{"compound": "perovskite SmRhO3", "method": "DFT-r2SCAN", "formation energy from the elements [eV per atom]": -2.40}